Calculated properties

orthorhombic SrZrO3 (010)/orthorhombic Sr2In2O5 (100)
functional: r²SCAN+rVV10
shortest distance across: 2.04 Å

hexagonal NbAu2 (10-10)/orthorhombic Al2TiO5 (010)
functional: r²SCAN+rVV10
shortest distance across: 2.05 Å
interface dipole: -0.798 eV

cubic Ir (100)/orthorhombic KNbO3 (100), lattice match 2
functional: r²SCAN+rVV10
shortest distance across: 2.07 Å
interface dipole: 3.24 eV

tetragonal TiAlN2 (110) [rock salt (100)]/orthorhombic Li3PO4 (101), lattice match 2
functional: r²SCAN+rVV10
shortest distance across: 1.87 Å
interface dipole: 0.479 eV

Fm-3m NbN(100) on F-43m SiC(110), fit 2
functional: r²SCAN+rVV10
shortest distance across: 2.33 Å
interface dipole: -2.29 eV

Pm-3m ErMg(110) on F-43m AlSb(110)
functional: r²SCAN+rVV10
shortest distance across: 2.79 Å
interface dipole: -0.513 eV

tetragonal MnGa (110)/cubic AlP (110), lattice match 2
functional: r²SCAN+rVV10
shortest distance across: 2.34 Å
interface dipole: -0.180 eV

cubic Pt (110)/cubic La2Zr2O7 (110)
functional: r²SCAN+rVV10
shortest distance across: 2.03 Å
interface dipole: 2.00 eV

cubic Cu (110)/cubic InAs (110)
functional: r²SCAN+rVV10
shortest distance across: 2.45 Å
interface dipole: 0.216 eV

cubic MnO (100)/cubic Si (100)
functional: r²SCAN+rVV10
shortest distance across: 1.70 Å
interface dipole: -1.35 eV

W (110) [Im-3m]/cubic La2O3 (110)
functional: r²SCAN+rVV10
shortest distance across: 1.86 Å
interface dipole: 3.45 eV

tetragonal WB (001)/cubic ZrO2 (111)
functional: r²SCAN+rVV10
shortest distance across: 2.07 Å
interface dipole: 0.0893 eV

I4/mcm Ba3TiS5(001) on Fd-3m Si(100)
functional: r²SCAN+rVV10
shortest distance across: 2.11 Å
interface dipole: -2.02 eV

cubic Au (100)/tetragonal SrTiN2 (001)
functional: r²SCAN+rVV10
shortest distance across: 2.14 Å
interface dipole: 2.85 eV

rhombohedral YOF (0001)/cubic BP (111)A, lattice match 2
functional: r²SCAN+rVV10
shortest distance across: 2.71 Å

cubic NbN (100)/trigonal B2O3 (10-11), lattice match 2
functional: r²SCAN+rVV10
shortest distance across: 1.52 Å
interface dipole: -0.970 eV

cubic Cu3Au (100)/tetragonal AgTcO4 (001)
functional: r²SCAN+rVV10
shortest distance across: 1.90 Å
interface dipole: -0.974 eV

Im-3m Mo(100) on I4/mmm Ba2SnO4(001)
functional: r²SCAN+rVV10
shortest distance across: 1.90 Å
interface dipole: 3.13 eV

cubic MgPd (110)/monoclinic As2Se3 (010)
functional: r²SCAN+rVV10
shortest distance across: 2.48 Å
interface dipole: -0.671 eV

P63/mmc Mo2GaC(10-10) on Fm-3m BaS(100)
functional: r²SCAN+rVV10
shortest distance across: 2.61 Å
interface dipole: 1.57 eV

cubic TiN (100)/cubic Cu3VS4 (110)
functional: r²SCAN+rVV10
shortest distance across: 1.90 Å
interface dipole: -0.970 eV

I41md NbP(101) on Pnnm RuP2(001)
functional: r²SCAN+rVV10
shortest distance across: 2.24 Å
interface dipole: -0.455 eV

tetragonal Mn2Au (001)/cubic CdTe (100)
functional: r²SCAN+rVV10
shortest distance across: 2.67 Å
interface dipole: -1.38 eV

cubic MgAu (111)/tetragonal Ag2ZnSnS4 (001)
functional: r²SCAN+rVV10
shortest distance across: 2.50 Å
interface dipole: -0.769 eV